First-principles data

crystal; case; method; frequency of the lowest Γ-point optical mode (negative values denote imaginary frequencies) [cm-1]
zirconium diselenide (ZrSe2); 2D sheet; CHGNet 0.3.0 (machine-learned potential); 99.74